r2SCAN predicts that a perfect crystal of fcc Cu (pulled normal to (210) at 0 K with the lateral lattice held and no shear, in its smallest cell, which allows no slip, tension positive) has a normal stress under 0% tensile strain of 0.0 GPa, a normal stress under 3% tensile strain of 5.9 GPa, a normal stress under 6% tensile strain of 10.5 GPa, a normal stress under 9% tensile strain of 14.3 GPa, a normal stress under 12% tensile strain of 17.1 GPa and a normal stress under 15% tensile strain of 19.2 GPa.
r2SCAN predicts that interstitial P at the Σ7 (321)[-111] symmetric tilt grain boundary in bcc W (one P atom per 0.38 nm² of boundary, pulled along its normal at 0 K with the lateral lattice held, 60-site bicrystal 5.5 Å across at its narrowest with boundaries 13 Å apart, strain counted from the clean bicrystal's length, tension positive) (remark: not fully relaxed) has a normal stress under 15% tensile strain of 20.1 GPa.
r2SCAN gives the Σ5 (310)[001] symmetric tilt grain boundary in bcc Mo (pulled along its normal at 0 K with the lateral lattice held, 26-site bicrystal 3.2 Å across at its narrowest with boundaries 13 Å apart, 450 eV cutoff, strain counted from the clean bicrystal's length, tension positive) a normal stress under 0% tensile strain of -0.2 GPa, a normal stress under 3% tensile strain of 11.2 GPa, a normal stress under 6% tensile strain of 20.3 GPa, a normal stress under 9% tensile strain of 27.1 GPa, a normal stress under 12% tensile strain of 32.1 GPa and a normal stress under 13.5% tensile strain of 33.9 GPa.